Simulation summary

theta-aluminum oxide, aluminum–oxygen divacancy (V_Al–V_O), charge 0, spin 1/2, on the Al site with 4 O at a mean 1.77 Å and the O site with 3 Al at a mean 1.83 Å, about Cs symmetry, nucleus: Al with 4 O at 1.73 to 1.80 Å, 3.37 Å from the atom with the most spin, mean of 2 alike by DD-PBE0 on HSE06 geometries (remark: the isotropic part lacks core polarization) → ²⁷Al isotropic hyperfine coupling constant -0.41 MHz, axial hyperfine coupling constant b of ²⁷Al with A∥ = a + 2b 0.49 MHz
In–P bond cleavage in InCl2(H2O)-PH2 (a cluster model of InP) by HBr in aqueous solution, reactants plus 3 explicit H2O, preformed etchant complex conc. 1 M, incoming group attaches to the metal first by r²SCAN-D4/SMD//B3LYP-D4 (remark: this method missed its lab check; the metal has fewer neighbors than in many solids, so may react far more easily than its film; the metal may hold too few waters; ωB97M-V's barriers on metals are below measured ones) → Δ‡G at 25 °C (greatest increase from the reactants or any preceding local minimum) 36.9 kJ/mol, lg(k/s⁻¹) per bond from Eyring theory at 25 °C and c(preassociated etchant) = 1 mol/L 6.3
abstraction reaction Nb(CH3O)5 + H → Nb(CH3O)4(HCHO) + H2 in the gas phase by PW6B95-D3(BJ)//ωB97X-D3(BJ) (remark: the same calculation in ωB97M-V missed its lab check on activation energies) → ΔH‡(298 K) relative to separated reactants on the doublet surface 10.1 kJ/mol
SiBr2N(CH3)2* → SiBrN(CH3)2* + Br* on the Si-terminated C54-TiSi2(111) surface by r²SCAN+rVV10//rev-vdW-DF2 (remark: not checked against measurements) → Δ_rE for separately adsorbed species 0.20 eV
excess Mo atom dissolved in fluorosilicate glass (SiOF) at 7% F, total charge +1, sample mean over the set of cells by PBEsol on r²SCAN geometries (remark: not checked against measurements; the glass is a bond-switching model) → diffusion barrier for 10 Å of travel starting at the global-minimum site 0.65 eV
NiSi(010) surface without adsorbates (Pnma indexing, shortest axis b), etch step HCl(g) → Cl (on 2 Ni) + H (on 1 Si) (HCl breaking its H-Cl bond), 1.13 nm² supercell by rev-vdW-DF2//r²SCAN+rVV10 (remark: not checked against measurements; the surface is metastable, as it has a lower form) → barrier height measured from the adsorbed state 0.00 eV, transition-state energy vs. reactants at infinite separation -0.32 eV, activation energy of the reverse reaction 1.06 eV, overall barrier height, max(E_j − E_i) for state j after state i 0.00 eV
Er-doped tetragonal (P42/nmc) ZrO2 with Er on 6.25% of cation sites and compensating vacancies on 1.56% of O sites, epitaxially strained to the (001) plane of the polar phase at -2% biaxial strain, in its own lowest-energy orientation, single Zr30Er2O63 SQS by HSE06 on r²SCAN+rVV10 geometries (remark: not checked against measurements; 4f levels left out) → calculated band gap E_g (counting any defect levels) 5.6 eV
Ge on S's site in free-standing monolayer 2H-MoS2 by DFT-HSE06 (remark: not checked against measurements) → formation energy when neutral (from diamond-structure Ge and α-S) 3.36 eV
low-k organosilicate glass (SiCOH) with a 1:1 CH3:Si ratio (Si22C22O33H66 supercell), reaction Si-CH3 + HF → Si-F + CH4 of one molecule with one Si-CH3 bond, minimum over the sampled bonds of this type by r²SCAN+rVV10 (remark: this method missed its lab check on reaction energies; the glass is a bond-switching model) → energy of reaction (referenced to the free gas and pristine glass, with the byproduct desorbed to the gas phase, negative when favorable) -1.73 eV
H transfer from EtCp* to the Ir(111) surface to form cyclo[C(CHCH3)CHCHCHCH]* and H* by harmonic transition-state theory on rev-vdW-DF2 (remark: this method missed its lab check on barriers) → log10 k_fwd (s⁻¹) at 200 °C 9.7, log10 k_fwd (s⁻¹) at 300 °C 10.3, log10 k_fwd (s⁻¹) at 400 °C 10.7, log10 of the reverse rate constant in s⁻¹ at 300 °C, per site at unit coverages 4.7
adsorbate-free Mo (110) facet, surface Mo atom (bonded to H and 10 Mo, and to Ga of the adsorbate; 0.1 Å above the adsorbate-free surface's top heavy atom) beside intact adsorbed GaEt3, adsorbed at a surface density of 0.89 × 10¹⁴ per cm² by PBEsol ΔSCF on r²SCAN+rVV10 geometries (remark: its lab check passed, but had no case like this; at best metastable, as a reacted form is lower) → Mo 3d5/2 BE (vs. E_F, one-point calibration to experiment) 227.78 eV, Mo 3d5/2 binding energy shift relative to the substrate peak -0.11 eV
Os2Al3 (I4/mmm), 0.2 at.% excess Os by r²SCAN + transition-state theory with r²SCAN vibrations (remark: this method missed its lab check on diffusion in compounds; uses lower magnetic states in which it wasn't relaxed; a lower path may exist) → E_a(Os, ⊥ c, 300 °C) for net transport, non-tracer 3.04 eV, lg(D_⊥c/(cm²/s)) of Os, net-transport non-tracer diffusivity, T = 100 °C -45.0, lg(D_⊥c/(cm²/s)) of Os, net-transport non-tracer diffusivity, T = 300 °C -30.7, lg(D_⊥c/(cm²/s)) of Os, net-transport non-tracer diffusivity, T = 400 °C -26.7, basal-plane Arrhenius prefactor of the net-transport diffusivity of Os, not tracer 0.0001 cm²/s, V_a of basal-plane D_Os (net-transport diffusivity, not tracer) 0.49 atomic volumes
C diffusion along the coincidence interface of Rh(111) with O-terminated α-quartz SiO2(0001), coincidence-site match of 13:4 surface cells, θ = 13.9°, SiO2 strain -1.5%, -1.5% by DFT-r2SCAN (remark: this method missed its lab check; an idealized interface) → barrier to interstitial diffusion of C along [-101] 1.15 eV, barrier to interstitial diffusion of C along [1-21] 1.15 eV
gas-phase ligand exchange Ir(CH2CHCHCH2)Cp + AlH3 → IrH(CH2CHCHCH2) + AlH2Cp by ωB97X-D3(BJ) → ΔS of reaction at 1 bar and 298 K 51.4 J/(mol K), reaction zero-point energy change ΔE_ZPE 0.8 kJ/mol
a single Ir adatom on Cu(111) under 1.5% of biaxial tension by RPBE (remark: not checked against measurements; functionals disagree on its spin) → adatom migration barrier for hopping in the most favourable direction 0.076 eV
SiMe3(OEt) adsorbed on amorphous HfO2 with 6.7 OH per nm², molecular adsorbate, areal density 0.84 nm⁻² by r²SCAN+rVV10 (remark: one small patch, and a learned potential made the glass) → total Bader charge summed over the adsorbate atoms, net of nuclear charge 0.00 e, change in vacuum level on adsorption -0.38 eV
gas-phase ion-pair formation e⁻ + BMe2(OiPr) → BMe(OiPr)⁺ + CH3⁻ + e⁻ by B2GP-PLYP-D3(BJ)//ωB97X-D3(BJ) (remark: not checked against measurements) → 0 K thermochemical threshold energy 9.66 eV
decomposition CH2C(CH2)NH* → CH2C(CH2)N* + H* over Ni-terminated δ-Ni2Si(100), indexed with b < a < c by r²SCAN+rVV10//rev-vdW-DF2 (remark: the same calculation in rev-vdW-DF2 missed its lab check) → intrinsic activation energy of the surface step, from the adsorbed reactant 1.14 eV
amorphous InGaZnO4 of low density (4.75 g/cm³), O atom (bonded to 1 In and 2 Zn; 2.96 Å from the defect) at an O vacancy holding one H (charge +1; as H on metal; the missing O was bonded to 2 Ga and 1 Zn; nearest metals Ga at 1.7 Å, Ga at 1.9 Å, Zn at 2.3 Å, Ga at 3.6 Å and In at 3.8 Å) by DFT-r2SCAN (remark: such values missed their lab check; a learned potential made the glass) → electric quadrupole coupling constant C_Q of the O-17 nucleus 5.51 MHz, quadrupolar asymmetry 0.06
Cu2O(100) with bridging OH at an areal density of 5.6/nm², standing in for copper's native oxide, reaction [C2H5O]* + Hf(NMe2)4 → NMe2* + [C2H5O]Hf(NMe2)3 (Hf(NMe2)4 = tetrakis(dimethylamido)hafnium) at a full inhibitor layer of ethanol (bound by EtOH + OH* → C2H5O* + H2O; 5.6 per nm²), less one molecule per cell,, surface cell area 1.43 nm² by HSE06-D3(BJ)//r²SCAN+rVV10 (remark: not checked against measurements; other bonds change too) → reaction energy to the fully separated products, referenced to the separated reactants 0.91 eV
gas-phase dissociative electron attachment e⁻ + SnCl3(OtBu) → SnCl2(OtBu) + Cl⁻ by B2GP-PLYP-D3(BJ)//ωB97X-D3(BJ) (remark: not checked against measurements) → 0 K thermochemical threshold energy 0.05 eV
silicon carbodiimide nitride (Aea2, no. 41), Al interstitial (Al_i) by DFT-HSE06 (remark: a lower state may be missing; the carriers may be the host's own; a charge may not be stable; the host's gap may be too narrow; this method missed its lab check) → (−/3−) defect level above the top of the valence band 4.69 eV, (−/3−) defect level below the bottom of the conduction band 1.12 eV
the reaction Al(CH2CHCH2)(C2H5)2* → Al(CH2CHCH2)(C2H5)* + C2H5* on Al/Ni-terminated NiAl(110) by optB88-vdW//rev-vdW-DF2 (remark: this method puts whole depositions too far uphill) → Δ_rE for separately adsorbed species 0.03 eV
O diffusion into the Ta(110) surface, O coverage 1.6 atoms/nm², from the most stable surface site to the most stable subsurface site up to 2.15 Å deep by RPBE on rescaled rev-vdW-DF2 geometries → overall electronic energy barrier (w/o ZPVE) 2.17 eV
alpha-germanium selenide, Mg dopant on a Ge site (Mg_Ge), using elemental reference phases for the atomic chemical potentials by rev-vdW-DF2 with HSE06 band edges (remark: not checked against measurements) → formation energy (E_F = E_g/2) -1.21 eV, thermodynamically stable charge state at E_F = E_VBM + E_g/2 0.00 e
F-terminated m-ZrO2(-111) (18.0 F nm⁻²), reaction ZrCl* + F* + SiCl4(g) → ZrCl2* + SiFCl3(g) at a top Zr atom (originally bonded to already come out onto the surface, 6.4 Å from its site, and has 6 F), surface: rebuilt, cell area: 1.33 nm² by RPBE//r²SCAN+rVV10 (remark: not checked against measurements; the surface has many rebuilt forms, and lower ones may exist; the surface is metastable, as it has a lower form) → energy change on ligand uptake -0.13 eV
the gas-phase reaction CH2CHCHCCH2 → CH2CHCCCH2 + H by a collision-limit estimate on ωB97M(2)//PBE0-D3(BJ) with Lindemann falloff (remark: not checked against measurements) → log10 of the upper-bound rate coefficient in s⁻¹ (300 °C, 100 Pa N2 buffer gas) -15.9
an O vacancy in a stack of monoclinic HfO2(001) between Ti3AlC(001) electrodes, 6.9 Å from the electrode's outer plane at interface 1, in the monoclinic HfO2, at a site bonded to 4 Hf, 7.5×10¹³ per cm² by DFT-r2SCAN (remark: one site in one model; not checked against measurements) → formation energy at the Fermi energy of the electrode, using the O2 molecule as the chemical potential reference 6.73 eV, reaction energy for O scavenging from this site by the electrode, interstitial incorporation in its interior (negative = exothermic) 2.57 eV, gettering energy of this site's O at pre-existing C vacancies in the electrode (negative = favorable) 1.11 eV, ΔE(O: this site → nearer interface), negative if favorable 1.15 eV
polar orthorhombic (Pca21) HfO2 with La on 6.25% of the cation sites and Nb on 6.25% of the cation sites, (001) film at +2% biaxial strain, one quasi-random Hf28La2Nb2O64 cell by r²SCAN+rVV10 → average volume per cation 34.75 Å³, mean polar shift of the anions from ideal fluorite positions 0.251 Å, average biaxial film stress σ_f (compressive negative) 7.7 GPa
adsorbed layer of CH3O on Si-terminated CoSi2(111), supercell area of 1.12 nm² by rev-vdW-DF2 (remark: not checked against measurements; the surface itself rearranges; the thin slab's top layer has slid) → mean energy of formation per adspecies at a surface density of 6.3 nm⁻², relative to CH4(g), H2O(g) and H2(g) 0.08 eV, mean energy of formation per adspecies at a surface density of 8.1 nm⁻², relative to CH4(g), H2O(g) and H2(g) 0.08 eV, mean energy of formation per adspecies at a surface density of 9.0 nm⁻², relative to CH4(g), H2O(g) and H2(g) 0.25 eV, mean energy of formation per adspecies at a surface density of 9.9 nm⁻², relative to CH4(g), H2O(g) and H2(g) 0.36 eV
gaseous Sn(tBu)(NMe2)3 by PBE0-D3(BJ) → dipole moment of the molecule, μ 1.41 D, HOMO eigenvalue -5.60 eV, calculated energy difference between the LUMO and the HOMO 5.29 eV, ZPE correction to the electronic energy 959.7 kJ/mol, standard molar entropy at 298 K 632 J/(mol K), strongest infrared absorption peak, harmonic wavenumber 2941 1/cm
MoSi2 (I4/mmm), free-standing 1.17 nm thick (001) film, 9 atomic layers, both faces Si-terminated and cut 1.29 Å above the next Mo layer, with 9.7 O atoms/nm² adsorbed in an ordered layer on the top face, 300 K, current along [110] by RPBE on rescaled r²SCAN geometries (remark: not checked against measurements; partly reconstructed from the ideal cut) → ballistic-limit G/W 3.37 G₀/nm, ballistic Landauer conductance per cross-sectional area G/A 0.220 ×10¹⁵ S/m², conductance per unit cross section relative to bulk in the ballistic limit 1.90, σ/σ_bulk in the constant relaxation time approximation with τ = τ_bulk 1.37, ballistic conductance normalized to the clean-film value in the same crystallographic direction 0.896